Simulation summary

Compound, Space group, System, Functional, Remark, Result
NbW2TiO8(010), "Cmmm, #65", 10.3 Å film, HSE06, -, DOS within ~0.2 eV of EF 0.311 states/eV per atom
ThSi2 (thorium disilicide), "P6/mmm, #191", "(11-20) face, 12.3 Å film", HSE06, -, DOS within ~0.2 eV of EF 0.465 states/eV per atom
Pt8W(001), "I4/mmm, #139", 5.8 Å film, HSE06, -, DOS within ~0.2 eV of EF 0.583 states/eV per atom
Al5Ni4Ta(101), "P4/mmm, #123", 11.2 Å film, PBEsol, -, DOS within ~0.2 eV of EF 0.485 states/eV per atom
AuAg4In, Cmmm, -, r2SCAN, -, DOS within ~0.2 eV of EF 0.279 states/eV per atom
Sn3PtRh2La3(10-10), "P-62m, #189", 12.9 Å film, HSE06, -, DOS within ~0.2 eV of EF 0.401 states/eV per atom
GaCu2Pt5(100), "Pbam, #55", 5.4 Å film, HISS, -, DOS within ~0.2 eV of EF 0.469 states/eV per atom
Sc2ZnAl, P4/mmm, "(110) surface, 4.7 Å film", PBEsol, -, DOS within ~0.2 eV of EF 1.332 states/eV per atom
HfTaSe2Te2, P2/m, "sheet, 2 layers", optB88-vdW, -, DOS within ~0.2 eV of EF 0.462 states/eV per atom
Pd3Ni, I4/mmm, "(100) surface, 3.8 Å film", HSE06, "doubtful: the cells may be in different spin or electronic states, so their differences needn't come from the stated change", DOS within ~0.2 eV of EF 0.269 states/eV per atom; degree of spin polarisation around EF 2.98 %; maximum local spin moment 1.611 μB
Hf3ZrIn3, P63/m, "(0001) surface, 10.0 Å film", PBEsol, -, DOS within ~0.2 eV of EF 1.097 states/eV per atom
Al4RhIr(010), "C2/m, #12", 5.4 Å film, r2SCAN+SOC, doubtful, DOS within ~0.2 eV of EF 0.589 states/eV per atom